First-principles data

Formula  Symmetry  System  Functional  Remark  (−/0) thermodynamic transition level above the valence band edge [eV]  (−/0) thermodynamic transition level below the conduction band edge [eV]
α-quartz SiO2  P3221  F on O's site next to Sn on Si's site, net spin 1 μB at charge 0 and 0 μB at charge -1, in a metastable form at charge -1  HSE06 hybrid DFT  it has rearranged away from the named sites  4.58  3.24